Computed values

SCAN gives a 2D sheet of HfPt2S6 (P-31m, no. 162) (1-layer slab) (remark: doubtful: it includes the strain energy of another functional's geometry) a formation energy of -0.9 eV/atom.

PET-OMAD-S (machine-learned potential) gives Na7W (Pm-3, no. 200) a formation energy of 0.9 eV/atom.

PET-OMAD-S (machine-learned potential) gives GaAl4P3As2 (R3m) a formation energy of -0.5 eV/atom.

r²SCAN+rVV10 gives AlB2-type yttrium diboride (remark: doubtful: it includes the strain energy of another functional's geometry) a formation energy of -0.7 eV/atom.